First-principles data

DFT-PBEsol predicts that a neutral In vacancy defect (VIn) in Cu4GdIn in F-43m (24 atoms per supercell, pure elements as reference) has a defect formation enthalpy ΔHf of 2.10 eV.
DFT-PBEsol predicts that a (100) slab of Cu2La3Ni7 in C2/m (8.2 Å thick film) has a WF of 3.52 eV.
r²SCAN+D4 predicts that BiLuO4 in C2/c has an enthalpy of formation of -2.24 eV per atom.
DFT-PBEsol gives a neutral Ta vacancy in Ta2NbRu in Fm-3m (32-atom cell) a density of electronic states g(E) within roughly 0.4 eV on either side of the Fermi level of 0.764 states/eV per atom.
DFT-r2SCAN gives a (11-20) slab of ordered Mg0.2Cd0.8S in R3m (4.1 Å thick film) a calculated minimum direct band gap of 2.737 eV.
DFT (LDA) gives a neutral Ge vacancy (next to 3 Ge and 1 Si) in Ge3Si2C in P3m1 (24-atom cell) (remark: doubtful) a density of electronic states g(E) within roughly 0.4 eV on either side of the Fermi level of 0.260 states/eV per atom.
DFT-HSE06 predicts that an Ag substitutional on Sc (AgSc) in CSc2 in P-3m1 (doped with 5.56% silver) has a density of electronic states g(E) within roughly 0.4 eV on either side of the Fermi level of 0.445 states/eV per atom.
DFT-r2SCAN gives AuKTe in P63/mmc an enthalpy of formation of -0.76 eV per atom.